Computed values

Zn2GaPN4 [Pc]; HSE06; complexity factor of the electrons in HSE06 1; electron mass in HSE06, in the lightest direction 0.31 mₑ; electron mass in HSE06, in the heaviest direction 0.33 mₑ; least vertical distance from the electrons' band to the next, near its edge, in HSE06 2 eV; assured complexity factor of the electrons in HSE06 1; assured density-of-states mass of the electrons in HSE06 0.31 mₑ
CaGa4O7 [C2/c, No. 15]; HSE06; complexity factor of the electrons in HSE06 1; electron mass in HSE06, in the lightest direction 0.37 mₑ; electron mass in HSE06, in the heaviest direction 0.39 mₑ; least vertical distance from the electrons' band to the next, near its edge, in HSE06 2.84 eV; assured complexity factor of the electrons in HSE06 1; assured density-of-states mass of the electrons in HSE06 0.38 mₑ
dolomite-type BaSn(BO3)2; HSE06; complexity factor of the electrons in HSE06 1.1; electron mass in HSE06, in the lightest direction 0.54 mₑ; electron mass in HSE06, in the heaviest direction 1.36 mₑ; least vertical distance from the electrons' band to the next, near its edge, in HSE06 2.14 eV; assured complexity factor of the electrons in HSE06 1.1; assured density-of-states mass of the electrons in HSE06 0.70 mₑ
GaTaO4 [I4_1md, No. 109]; HSE06; complexity factor of the electrons in HSE06 1.2; electron mass in HSE06, in the lightest direction 0.51 mₑ; electron mass in HSE06, in the heaviest direction 1.62 mₑ; least vertical distance from the electrons' band to the next, near its edge, in HSE06 0.81 eV; assured complexity factor of the electrons in HSE06 1.2; assured density-of-states mass of the electrons in HSE06 1.08 mₑ
GeO(SO4) [C2/c, No. 15]; HSE06; complexity factor of the electrons in HSE06 1; electron mass in HSE06, in the lightest direction 0.52 mₑ; electron mass in HSE06, in the heaviest direction 0.85 mₑ; least vertical distance from the electrons' band to the next, near its edge, in HSE06 2.61 eV; assured complexity factor of the electrons in HSE06 1; assured density-of-states mass of the electrons in HSE06 0.67 mₑ
Si(SO4)2 [Pnnm, No. 58]; HSE06; complexity factor of the electrons in HSE06 1; electron mass in HSE06, in the lightest direction 0.35 mₑ; electron mass in HSE06, in the heaviest direction 0.64 mₑ; least vertical distance from the electrons' band to the next, near its edge, in HSE06 2.66 eV; assured complexity factor of the electrons in HSE06 1; assured density-of-states mass of the electrons in HSE06 0.48 mₑ
YAuO2 [R-3m, No. 166]; HSE06; complexity factor of the electrons in HSE06 4.3; electron mass in HSE06, in the lightest direction 0.31 mₑ; electron mass in HSE06, in the heaviest direction 0.91 mₑ; least vertical distance from the electrons' band to the next, near its edge, in HSE06 2.11 eV; assured complexity factor of the electrons in HSE06 4.3; assured density-of-states mass of the electrons in HSE06 1.05 mₑ
Al4Ge3O12 [C2/m, No. 12]; HSE06; complexity factor of the electrons in HSE06 1; electron mass in HSE06, in the lightest direction 0.30 mₑ; electron mass in HSE06, in the heaviest direction 0.47 mₑ; least vertical distance from the electrons' band to the next, near its edge, in HSE06 2.04 eV; assured complexity factor of the electrons in HSE06 1; assured density-of-states mass of the electrons in HSE06 0.37 mₑ
MgSnO3 [Ibca, No. 73]; HSE06; complexity factor of the electrons in HSE06 1; electron mass in HSE06, in the lightest direction 0.30 mₑ; electron mass in HSE06, in the heaviest direction 0.33 mₑ; assured complexity factor of the electrons in HSE06 1; assured density-of-states mass of the electrons in HSE06 0.31 mₑ; least vertical distance from the electrons' band to the next, near its edge, in HSE06, up to 5 eV 3.20 eV
BeSiN2 [P-4m2, No. 115]; HSE06; complexity factor of the electrons in HSE06 1.9; electron mass in HSE06, in the lightest direction 0.29 mₑ; electron mass in HSE06, in the heaviest direction 0.40 mₑ; least vertical distance from the electrons' band to the next, near its edge, in HSE06 0.01 eV; assured complexity factor of the electrons in HSE06 1.9; assured density-of-states mass of the electrons in HSE06 0.54 mₑ